Calculated properties

[PBEsol] AlTi₂V₂N₃ in No. 194: bulk modulus = 230 GPa